HSE03 predicts that the (110) surface plane of Ag3Cu in P4/mmm (film thickness 4.0 Å) has a calculated VBM–CBM gap of 0.00 eV.